Computed values

Task: estimate the AFQMC result for AsPN2F4 in Cm.
Answer: E_coh per atom 3.923 eV/atom

Q: What does AFQMC give for Ba1 Cl1 Sb1 Sr1 in R3m?
A: The E_coh per atom is 3.748 eV/atom.

Q: What does AFQMC give for Al2 In1 N1 P2 in Imm2?
A: The E_coh per atom is 4.294 eV/atom.

Q: What does AFQMC give for tetragonal barium dioxide?
A: The E_coh per atom is 4.564 eV/atom.

Q: What does AFQMC give for CaF₂ (calcium difluoride) in P4₂/mnm?
A: The E_coh per atom is 5.334 eV/atom.
In experiments on CaF2 (Fm-3m), the cohesive energy is 370.6 kcal/mol.

Task: estimate the AFQMC result for ZnSiP2 in C2.
Answer: E_coh per atom 3.610 eV/atom

Q: What does AFQMC give for Al1 B2 P2 Sb1 in P3m1?
A: The E_coh per atom is 4.344 eV/atom.

Q: What does AFQMC give for ZnTe (zinc telluride) in R3̄m?
A: The E_coh per atom is 2.356 eV/atom.
As measured, ZnTe (F-43m) has a cohesive energy of 2.28 eV per atom (heats of formation).

Task: estimate the AFQMC result for the barium strontium bismuth chloride BaSrBiCl in Cm.
Answer: E_coh per atom 3.594 eV/atom

Q: What does AFQMC give for delafossite silver aluminium oxide in R3̄m?
A: The E_coh per atom is 5.178 eV/atom.

Q: What does AFQMC give for RbBr (rubidium bromide) in R3m?
A: The E_coh per atom is 3.073 eV/atom.
Measurements on RbBr (Fm-3m) find a cohesive energy of 3.05 eV per atom.

Q: What does AFQMC give for cubic calcium metagermanate perovskite?
A: The E_coh per atom is 5.291 eV/atom.

Task: estimate the AFQMC result for Cl2 H1 Na3 in P3̄m1.
Answer: E_coh per atom 2.879 eV/atom

Q: What does AFQMC give for AsSCl in P3m1?
A: The E_coh per atom is 2.783 eV/atom.

Task: estimate the AFQMC result for As1 B1 Ga2 N2 in Imm2.
Answer: E_coh per atom 4.475 eV/atom

Q: What does AFQMC give for antifluorite dilithium oxide?
A: The E_coh per atom is 4.035 eV/atom.
Experiment gives it a cohesive energy of 278.83 kcal/mol (single crystal, atomization enthalpy at 298.15 K).